Calculated properties

Q: What does HSE give for Cs<sub>2</sub>TaI<sub>2</sub>Cl<sub>4</sub> (I4/mmm)?
A: The computed min. direct gap is 1.21 eV.

Task: estimate the r²SCAN result for Tl<sub>3</sub>In(AsO<sub>4</sub>)<sub>2</sub> (C2/m).
Answer: 6s-projected electron count per Tl site in the occupied bands 1.8, Tl 6s-band center vs. VBM (occupied states) -2.99 eV, 6p-projected electron count per Tl site in the occupied bands 0.6, Tl 6p-band center vs. VBM (occupied states) -3.17 eV, 5s-projected electron count per In site in the occupied bands 0.5 and In 5s-band center vs. VBM (occupied states) -6.08 eV